First-principles data

KCa2AcSe4 [P2/m] by r2SCAN+rVV10 -> nearest neighbours (Ca–Se) 2.95 Å, nearest neighbours (Ac–Se) 3.09 Å, nearest neighbours (K–Se) 3.15 Å